With r²SCAN, we obtain for monoclinic ordered TiNbSi1.25Ge0.75 (Pm) a DOS near E_F (about ±0.4 eV) of 0.495 states/eV per atom. Calculations on Ca2Rh2Fe2AsP3 (C2) with LDA yield a DOS near E_F (about ±0.4 eV) of 0.598 states/eV per atom. Calculations on substitutional La on the Ba site in rhombohedral Pt2IrBa6 (R-3) (1 of 24 replaced) with r²SCAN+SOC yield a DOS near E_F (about ±0.4 eV) of 0.649 states/eV per atom. Calculations on substitutional Rh on the vanadium site in rutile VO2 (1 of 8 replaced) with HSE06 yield a DOS near E_F (about ±0.4 eV) of 0.072 states/eV per atom, a spin polarisation in the vicinity of the Fermi level of 98.84 %, a net magnetic moment of the simulation cell (spin only) of 6 μB and a largest local magnetic moment (spin contribution) of 1.129 μB.